Calculated properties

When CuNiO2 in C2/m, no. 12 is calculated with r2SCAN+U, the magnetic moment is 0.00 μB per atom.
We ran r2SCAN+rVV10 on RbK3Pt2C4 in P3m1, no. 156 and found that its magnetic moment is 0.00 μB per atom.
We ran r²SCAN on BaZn(BO3)F in P-6, no. 174 and found that its magnetic moment is 0.00 μB per atom.
When BaMnSbF in P4/nmm, no. 129 is calculated with PBE, the magnetic moment is 0.00 μB per atom.
We ran r2SCAN+rVV10 on Cs2In3Sb3Te in Cm, no. 8 and found that its magnetic moment is 0.00 μB per atom.
When AgAlCl5 in C2/m is calculated with r2SCAN+rVV10, the magnetic moment is 0.00 μB per atom.
We ran r²SCAN on SrN in Immm and found that its magnetic moment is 0.00 μB per atom.
When U2Re2Os in R-3m is calculated with r²SCAN, the magnetic moment is 0.39 μB per atom.
We ran r2SCAN+rVV10 on NaLiTe in P63mc, no. 186 and found that its magnetic moment is 0.00 μB per atom.
When Na13Hg5 in P-3m1, no. 164 is calculated with PBE, the magnetic moment is 0.00 μB per atom.
When MnFe3Si2 in P-3m1, no. 164 is calculated with r²SCAN, the magnetic moment is 0.51 μB per atom.
When Dy5Tl3 in P63/mcm, no. 193 is calculated with PBE (remark: 4f moments left out), the magnetic moment is 0.00 μB per atom.
We ran HSE06 on MgBeSe2 in Cmmm, no. 65 and found that its magnetic moment is 0.00 μB per atom.
When CrH3 in Pm-3n, no. 223 is calculated with PBE, the magnetic moment is 0.53 μB per atom.
When NaCuTiF7 in Imma, no. 74 is calculated with r²SCAN, the magnetic moment is 0.00 μB per atom.
When Pt4Cu3Al in I4/mmm, no. 139 is calculated with r²SCAN, the magnetic moment is 0.00 μB per atom.
We ran PBE on antiperovskite Ti3AlN and found that its magnetic moment is 0.00 μB per atom.
We ran r²SCAN on KSr2PCl2 in P-3m1, no. 164 and found that its magnetic moment is 0.00 μB per atom.
We ran r2SCAN+rVV10 on LiLaZnAs2 in P3m1, no. 156 and found that its magnetic moment is 0.00 μB per atom.
When Sr3Mn2Ni4P6 in I4/mmm, no. 139 is calculated with r²SCAN, the magnetic moment is 0.00 μB per atom.
We ran r²SCAN on RbSc2F7 in P4/mmm, no. 123 and found that its magnetic moment is 0.00 μB per atom.
We ran PBE on NaNbO3 in P2/m and found that its magnetic moment is 0.00 μB per atom.
We ran r²SCAN on Co9H in P-3m1, no. 164 and found that its magnetic moment is 1.58 μB per atom.
We ran r2SCAN+rVV10 on TlLaO2Cl2 in P4mm and found that its magnetic moment is 0.00 μB per atom.